Calculated properties

| Compound | Space group | System | Method | Remark | Result |
|---|---|---|---|---|---|
| ScAgZnAl | F-43m | +3% biaxial strain in the (001) plane, other dimensions held | DFT (PBEsol) | without LO-TO splitting | ω_max(Γ) 222 cm-1 |
| α-krypton difluoride | - | at 2 GPa | r2SCAN+D3(BJ) | - | lowest ω_opt(Γ) (< 0 if imaginary) 168.0 cm-1 |
| LiScO2 | I41/amd | on the lattice of LiAlO2 | B3PW91 | - | calculated smallest direct gap 5.662 eV |
| rhombohedral ordered Mg0.5Cd0.25Zn0.25Se | R3m | - | r2SCAN meta-GGA | without LO-TO splitting | ω_max(Γ) 321 cm-1 |
| tetragonal Au3HgTa4Zr4 | I4mm | - | DFT (PBEsol) | - | bulk elastic modulus 158 GPa |
| monoclinic HgZn2PI3 | Pm | constrained to the Zn2HgAsI3 lattice | r2SCAN meta-GGA | - | lowest ω_opt(Γ) (< 0 if imaginary) 27.69 cm-1 |
| tetragonal AgCsH3 | I4/mmm | - | HSE06 hybrid DFT | - | second-order elastic constant C13 7.23 GPa; second-order elastic constant C33 18.24 GPa; second-order elastic constant C44 8.38 GPa; Poisson's ratio (Voigt–Reuss–Hill average) 0.228; aggregate compressional wave velocity VP 2.192 km s⁻¹; aggregate shear-wave velocity VS 1.301 km s⁻¹ |
| InAl3Sb4 | Pmm2 | -1.6% uniaxial strain along [100] | r2SCAN meta-GGA | - | elastic strain energy 1.992 meV atom⁻¹; stress along the uniaxial loading direction (positive for tension) -1.306 GPa |
| hexagonal NiTiAs | P63/mmc | - | AM05 | - | electronic DOS in a window of about ±0.2 eV centered on the Fermi energy 0.817 states/eV per atom |
| trigonal Ag3CoC6As6 | P-31m | - | rSCAN | doubtful: it includes the strain energy of another functional's geometry | E_f 1.34 eV atom⁻¹ |
| tetragonal Cu4Pd | I4/m | +0.75% [001] uniaxial strain | HSE06 hybrid DFT | - | calculated VBM–CBM gap 0.00 eV |
| Sc2CuAl | P4/mmm | - | DFT (PBEsol) | - | bulk elastic modulus 89 GPa |